{"formula": "MgAu6Zn5", "sg": "Immm", "case": "(001) surface, 19.7 Å film", "xc": "BEEF-vdW", "remark": "doubtful: it includes the strain energy of another functional's geometry", "E_surf [J/m²]": 0.7}
{"formula": "CoMgZn12", "sg": "C2/m", "case": "(100) surface plane, d_slab = 10.4 Å", "xc": "DFT (LDA)", "remark": "doubtful: it includes the strain energy of another functional's geometry", "E_surf [J/m²]": 1.9}
{"formula": "Ti3Rh2Pd", "sg": "P4/mmm", "case": "(101) surface, 11.2 Å film", "xc": "DFT (PBEsol)", "E_surf [J/m²]": 2.3}
{"formula": "BGa4P4Sb", "sg": "R3m", "case": "(11-20) surface plane, d_slab = 7.6 Å", "xc": "MACE-MPA-0 (machine-learned potential)", "E_surf [J/m²]": 0.3}
{"formula": "Ag2CrO2", "sg": "P-3m1", "case": "(10-10) surface, 5.0 Å film", "xc": "CHGNet 0.3.0 (machine-learned potential)", "E_surf [J/m²]": 0.7}
{"formula": "Ca2GeRhSn", "sg": "C2/m", "case": "(010) surface plane, d_slab = 6.6 Å", "xc": "HSEsol", "remark": "doubtful: it includes the strain energy of another functional's geometry", "E_surf [J/m²]": 1.1}
{"formula": "Ag2STe", "sg": "Cmc21", "case": "(110) surface plane, d_slab = 4.1 Å", "xc": "hybrid DFT (HSE06)", "remark": "doubtful: it includes the strain energy of another functional's geometry", "E_surf [J/m²]": 0.1}
{"formula": "MnFe7", "sg": "I4/mmm", "case": "(100) surface, 7.9 Å film", "xc": "MACE-MPA-0 (machine-learned potential)", "E_surf [J/m²]": 2.5}
{"formula": "Au3GaSn", "sg": "P21/m", "case": "(010) surface plane, d_slab = 8.4 Å", "xc": "MACE-MPA-0 (machine-learned potential)", "E_surf [J/m²]": 0.6}
{"formula": "CHf2Mg", "sg": "R3m", "case": "(11-20) surface plane, d_slab = 4.9 Å", "xc": "PET-MAD-S 1.6 (machine-learned potential)", "E_surf [J/m²]": 2.1}
{"formula": "InNi2Y", "sg": "R-3m", "case": "(11-20) surface plane, d_slab = 8.8 Å", "xc": "DFT (PBEsol)", "E_surf [J/m²]": 1.5}
{"formula": "Mo5W4Zr", "sg": "P4/mmm", "case": "(101) surface plane, d_slab = 9.3 Å", "xc": "MACE-MPA-0 (machine-learned potential)", "E_surf [J/m²]": 3.3}